HSE predicts that a Ge-site vacancy (VGe) in zincblende Si0.5Ge0.5 (an ordered alloy, charge -2, spin 1, about D2d symmetry, nucleus: Ge with 4 Si at 2.40 to 2.41 Å, 6.26 Å from the atom with the most spin, mean of 8 alike) (remark: a lower, rearranged state exists; the state is in doubt; the isotropic part lacks core polarization) has an isotropic ⁷³Ge hyperfine coupling a of -0.87 MHz and an axial ⁷³Ge hyperfine coupling b (A∥ = a + 2b) of -0.18 MHz. HSE gives a vacancy of Ge next to a vacancy of Ge in diamond-cubic Ge (Fd-3m) (at the measured lattice, charge -1, spin 1/2, about Cs symmetry, nucleus: Ge with 3 Ge at 2.48 to 2.50 Å, 3.42 Å from the atom with the most spin) (remark: this charge is never the stable one; may be spin-contaminated; the isotropic part lacks core polarization) an isotropic ⁷³Ge hyperfine coupling a of -141 MHz and an axial ⁷³Ge hyperfine coupling b (A∥ = a + 2b) of -7.55 MHz. PBEsol on HSE06 geometries gives interstitial H in α-quartz GeO2 (P3121) (charge 0, spin 1/2, about C1 symmetry, nucleus: Ge with 3 O at 1.78 to 1.82 Å, with the most spin) (remark: this charge is never the stable one; the isotropic part lacks core polarization) an isotropic ⁷³Ge hyperfine coupling a of -667 MHz and an axial ⁷³Ge hyperfine coupling b (A∥ = a + 2b) of -12.2 MHz.